Simulation summary

Compound	System	Functional	Mean length of the stretching bonds [Å]
α-cristobalite SiO2(101) surface with 4.9 single silanol groups per nm²	band of the Si-O stretch of OH bonded to Hf and Si (mixed with the motion of the slab's own bonds; one mode per cell) at the reacting site before the step Hf-O-H* + SiCl4 → Hf-O-SiCl3* + HCl (earlier: HfCl4 binds at O-H and loses Cl as HCl, then H2O replaces the grafted group's Cl with OH, releasing HCl (three times)), simulation cell of 1.6 nm²	DFT-PBEsol	1.679